Simulation summary

Task: estimate the hybrid DFT (HSE06) result for an O vacancy in a stack of orthorhombic Hf0.5Zr0.5O2 between W(001) electrodes (host: orthorhombic Hf0.5Zr0.5O2, site coordination: 1 Hf + 2 Zr, distance from electrode surface plane: 4.0 Å at interface 2, density: 7.5×10¹³ cm⁻²) (remark: one site in one model).
Answer: shortest cross-vacancy distance d_Zr–Hf 3.17 angstrom